Formula	Space group	Method	Enthalpy of formation [eV per atom]
MnCr$_2$O$_4$	I4$_1$/amd	PBE+U	-2.33
HoFe8Pb3	C2/c	DFT (PBE)	0.31
TaNbO$_5$	Cmcm	DFT (PBEsol)	-2.64
NbRe$_3$S$_4$Te$_4$	R3m	DFT-LDA	-0.59
CaHfPd$_4$P$_4$	C2/m	MACE-MPA-0 (machine-learned potential)	-0.72
La$_3$GdO$_4$Br$_4$	P4mm	PBE+U	-3.38
LaPbAlTiO$_6$	P4$_2$/mmc	DFT (PBEsol)	-2.90
HfGeSi2S8	P3m1	DFT (PBE)	-0.29